Computed values

Calculations on a self-trapped hole (STH) in SrNiF₆ in No. 166 with DFT-r2SCAN yield a trapping energy of 0.66 eV, a level above valence band of 1.48 eV, a distortion energy of 0.82 eV and a hopping barrier of 0.06 eV.

With DFT-r2SCAN, we obtain for a random alloy of La0.75Y0.25PtAl in Pnma a volume of 21 Å³/atom.

Calculations on vacancy-mediated oxygen self-diffusion in TiRu₇O₁₆ in No. 71 (path: the easiest) with r²SCAN on a learned potential's paths yield a migration barrier of 1.47 eV.

With DFT-HSE06, we obtain for Ptᵢ diffusion in rhombohedral lanthanum aluminium oxide (2+ charge state) a migration barrier (in all three dimensions) of 3.93 eV.

Calculations on a random alloy of Cr0.5Fe0.5B4 in Pnnm with DFT-r2SCAN yield an energy of formation of -0.2 eV/atom.

With r²SCAN+rVV10, we obtain for the AgVP₂S₆ (010) surface in No. 13 (outermost layer Ag, subsurface 2 S) a moment within spheres of topmost atoms (V) of 1.69 μB.

With r²SCAN with HSE06 band edges, we obtain for antimony at the tellurium position in PtSnTe in No. 29 a transition level above valence band (0/-1) of 0.00 eV and a transition level below conduction band (0/-1) of 0.16 eV.

Calculations on cobalt at the magnesium position in cubic dimagnesium germanide with r²SCAN with HSE06 band edges yield a zero phonon line (electron capture at charge 0) of 0.29 eV, a relaxation energy (electron capture at charge 0) of 0.14 eV, a mean phonon energy (electron capture at charge 0) of 24 meV, a lower bound on the Huang Rhys factor (electron capture at charge 0) of 5.8 and a classical barrier to nonradiative capture (electron capture at charge 0) of 0.04 eV.